DFT results

When one NH3 molecule in GeSe2 glass (at one cell's bottleneck, in a ring of 10 Ge and 10 Se atoms, centred 2.37 Å from the nearest atom of the undisturbed glass, closest contact N to Se 2.65 Å) is calculated with transition-state theory on r2SCAN+rVV10 (remark: not checked against measurements; a learned potential made the glass; may hold only below about 10^2 Pa; the top is approximate, as no saddle converged; uncertain by an order of magnitude or more; a real film may be far more permeable), the log10 of the permeability in mol/(m s Pa) (that cell's, dilute gas, 25 °C) is -16.4. When one Ne atom in MgAl2O4 glass (at one cell's bottleneck, in a ring of 5 Al, 1 Mg and 6 O atoms, centred 1.8 Å from the nearest atom of the undisturbed glass, closest contact Ne to Mg 2.08 Å) is calculated with transition-state theory on r2SCAN+rVV10 (remark: not checked against measurements; a learned potential made the glass; uncertain by an order of magnitude or more; a real film may be far more permeable), the log10 of the permeability in mol/(m s Pa) (that cell's, dilute gas, 25 °C) is -49.7, the log10 of the permeability in mol/(m s Pa) (that cell's, dilute gas, 200 °C) is -36.6 and the log10 of the permeability in mol/(m s Pa) (that cell's, dilute gas, 400 °C) is -29.9. When one NH3 molecule in borosilicate glass with an atomic ratio B:Si = 4:15 (modeled as Si30B8O72) (at one cell's bottleneck, in a ring of 7 Si, 1 B and 8 O atoms, centred 1.77 Å from the nearest atom of the undisturbed glass, closest contact H to O 2.14 Å) is calculated with transition-state theory on r2SCAN+rVV10 (remark: not checked against measurements; the glass is a bond-switching model; a lower path may be missing; uncertain by an order of magnitude or more; a real film may be far more permeable), the log10 of the permeability in mol/(m s Pa) (that cell's, dilute gas, 200 °C) is -20.2, the log10 of the permeability in mol/(m s Pa) (that cell's, dilute gas, 400 °C) is -18.7 and the log10 of the permeability in mol/(m s Pa) (that cell's, dilute gas, 900 °C) is -17.0. When one Kr atom in fluorinated silica glass (SiOF) at 7 at.% F (simulated as Si36F8O68) (at one cell's bottleneck, in a ring of 10 Si and 10 O atoms, centred 1.65 Å from the nearest atom of the undisturbed glass, closest contact Kr to F 2.71 Å) is calculated with transition-state theory on r2SCAN+rVV10 (remark: not checked against measurements; the glass is a bond-switching model; uncertain by an order of magnitude or more; a real film may be far more permeable), the log10 of the permeability in mol/(m s Pa) (that cell's, dilute gas, 200 °C) is -28.8, the log10 of the permeability in mol/(m s Pa) (that cell's, dilute gas, 400 °C) is -24.5 and the log10 of the permeability in mol/(m s Pa) (that cell's, dilute gas, 900 °C) is -20.1. We ran transition-state theory on r2SCAN+rVV10 on one CO2 molecule in a-C:H with 36 at.% H (modeled as C96H54) (at one cell's bottleneck, in a ring of 23 C atoms, centred 1.52 Å from the nearest atom of the undisturbed glass, closest contact O to H 1.83 Å) (remark: not checked against measurements; the glass is a bond-switching model; may hold only below about 10^4 Pa; for the intact gas, which may also react with the glass; uncertain by an order of magnitude or more; a real film may be far more permeable) and found that its log10 of the permeability in mol/(m s Pa) (that cell's, dilute gas, 25 °C) is -49.9. We ran transition-state theory on r2SCAN+rVV10 on one N2 molecule in Nb2O5 glass (at one cell's bottleneck, in a ring of 7 Nb and 7 O atoms, centred 2 Å from the nearest atom of the undisturbed glass, closest contact N to O 2.38 Å) (remark: not checked against measurements; a learned potential made the glass; bonds of the glass change; a lower path may be missing; uncertain by an order of magnitude or more; a real film may be far more permeable) and found that its log10 of the permeability in mol/(m s Pa) (that cell's, dilute gas, 25 °C) is -52.5, its log10 of the permeability in mol/(m s Pa) (that cell's, dilute gas, 200 °C) is -38.8 and its log10 of the permeability in mol/(m s Pa) (that cell's, dilute gas, 400 °C) is -31.8. We ran transition-state theory on rev-vdW-DF2 on r2SCAN+rVV10 geometries on one H2O molecule in Y2Si2O7 glass (remark: not checked against measurements; a learned potential made the glass; for the intact gas, which may also react with the glass; uncertain by an order of magnitude or more; a real film may be far more permeable; in some cells the gas reacts beyond the saddle, or a lower path may be missing, or what the saddle joins is unconfirmed, or the barrier is only a lower bound for its path, or one of the path's saddles is unconfirmed, so the barrier may be too low, or the top is approximate, as no saddle converged) and found that its log10 of the permeability in mol/(m s Pa) (dilute gas, 200 °C, median over 5 cells) is -31.7, its log10 of the permeability in mol/(m s Pa) (dilute gas, 400 °C, median over 5 cells) is -27.1 and its log10 of the permeability in mol/(m s Pa) (dilute gas, 900 °C, median over 5 cells) is -22.4. We ran transition-state theory on r2SCAN+rVV10 on one H2O molecule in Na2Si2O5 glass (at one cell's bottleneck, in a ring of 4 Na, 2 Si and 6 O atoms, centred 1.45 Å from the nearest atom of the undisturbed glass, closest contact H to O 1.53 Å) (remark: not checked against measurements; a learned potential made the glass; bonds of the glass change; may hold only below about 10^-8 Pa; for the intact gas, which may also react with the glass; a lower path may be missing; uncertain by an order of magnitude or more; a real film may be far more permeable) and found that its log10 of the permeability in mol/(m s Pa) (that cell's, dilute gas, 25 °C) is -11.5. We ran transition-state theory on r2SCAN+rVV10 on one H2O molecule in hydrogenated a-SiCN containing 21 atom % H (Si46N32C26H28 supercell) (at one cell's bottleneck, in a ring of 8 Si, 4 C and 4 N atoms, centred 1.68 Å from the nearest atom of the undisturbed glass, closest contact H to N 1.52 Å) (remark: not checked against measurements; the glass is a bond-switching model; for the intact gas, which may also react with the glass; uncertain by an order of magnitude or more; a real film may be far more permeable) and found that its log10 of the permeability in mol/(m s Pa) (that cell's, dilute gas, 200 °C) is -22.9 and its log10 of the permeability in mol/(m s Pa) (that cell's, dilute gas, 400 °C) is -20.7. When one N2 molecule in GeO2 glass (at one cell's bottleneck, in a ring of 7 Ge and 7 O atoms, centred 2.2 Å from the nearest atom of the undisturbed glass, closest contact N to O 2.55 Å) is calculated with transition-state theory on r2SCAN+rVV10 (remark: not checked against measurements; a learned potential made the glass; uncertain by an order of magnitude or more; a real film may be far more permeable), the log10 of the permeability in mol/(m s Pa) (that cell's, dilute gas, 25 °C) is -26.7, the log10 of the permeability in mol/(m s Pa) (that cell's, dilute gas, 200 °C) is -22.4 and the log10 of the permeability in mol/(m s Pa) (that cell's, dilute gas, 400 °C) is -20.2. We ran transition-state theory on r2SCAN on r2SCAN+rVV10 geometries on one Kr atom in Ta2O5 glass (remark: not checked against measurements; a learned potential made the glass; uncertain by an order of magnitude or more; a real film may be far more permeable; in some cells one of the path's saddles is unconfirmed, so the barrier may be too low, or the energy may include a settling of the glass) and found that its log10 of the permeability in mol/(m s Pa) (dilute gas, 25 °C, median over 5 cells) is -83.9, its log10 of the permeability in mol/(m s Pa) (dilute gas, 200 °C, median over 5 cells) is -58.2 and its log10 of the permeability in mol/(m s Pa) (dilute gas, 400 °C, median over 5 cells) is -45.2. When one He atom in Sc2O3 glass is calculated with transition-state theory on rev-vdW-DF2 on r2SCAN+rVV10 geometries (remark: not checked against measurements; a learned potential made the glass; uncertain by an order of magnitude or more; a real film may be far more permeable; in some cells a lower path may be missing), the log10 of the permeability in mol/(m s Pa) (dilute gas, 25 °C, median over 5 cells) is -43.8, the log10 of the permeability in mol/(m s Pa) (dilute gas, 200 °C, median over 5 cells) is -32.6 and the log10 of the permeability in mol/(m s Pa) (dilute gas, 400 °C, median over 5 cells) is -27.0.